First-principles data

| compound | system | theory | remark | electric quadrupole coupling constant C_Q of the O-17 nucleus [MHz] |
|---|---|---|---|---|
| low-density amorphous structure of InGaZnO$_{4}$ at 4.75 grams per cubic centimetre | O atom (bonded to 2 In and 1 Ga; 2.96 Å from the defect) at an O vacancy holding one H (charge -1; as H on metal; the missing O was bonded to 2 In and 1 Zn; nearest metals Zn at 1.8 Å, In at 2.3 Å, In at 2.3 Å, Ga at 3.2 Å and Ga at 3.7 Å) | HSE06 on r²SCAN geometries | such values missed their lab check; a learned potential made the glass; metals trap two of the electrons, and in HSE06 such forms are almost never as stable as charge +1; the sign means little, as η is near 1 | 5.60 |